First-principles data

| crystal | symmetry | functional | remark | result |
|---|---|---|---|---|
| NaTiV2O6 | C2/m | r2SCAN+U | - | enthalpy of formation -2.67 eV atom⁻¹ |
| BiInS3 | Pnma | r2SCAN+rVV10 | - | enthalpy of formation -0.62 eV atom⁻¹ |
| SrGeN2 | I-42d | GGA-PBE | - | enthalpy of formation -0.52 eV atom⁻¹ |
| FeTcI6 | Pm | r2SCAN+rVV10 | - | site magnetic moment (max.) 3.59 μ_B; saturation magnetic polarisation J_s 0.00 T; energy gain of the FM state over the most stable alternative spin configuration -51 meV per magnetic atom |
| Na13Ni7O20 | P-1 | r2SCAN+U | the magnetic order is undecided | net spin moment 0.03 μB/atom |
| CsLi2TaS4 | Ama2 | r2SCAN+rVV10 | - | calculated density 3.43 g/cm^3; signed distance to the hull of all other phases (positive above) 27 meV per atom; E_coh 4.50 eV atom⁻¹ |
| KNaAlF5 | P4/mmm | r2SCAN+rVV10 | - | net spin moment 0.00 μB/atom |
| Ag2SeCl6 | R-3 | rev-vdW-DF2 | - | enthalpy of formation -0.51 eV atom⁻¹ |